{"compound": "Q³ α-cristobalite SiO2(101) surface (4.9 SiOH nm⁻²)", "system": "band of the Si-O stretch of OH bonded to Hf and Si (one mode per cell) at the reacting site before the step O-HfCl3* + iPrOH → O-HfCl2(OiPr)* + HCl (earlier: HfCl4 binds at O-H and loses Cl as HCl), lateral cell size 1.6 nm²", "method": "r2SCAN+rVV10", "mean length of the bonds involved in the stretch [angstrom]": 1.675, "Cartesian spring constant between the bonded atoms along the internuclear axis [eV/Å²]": 18.7}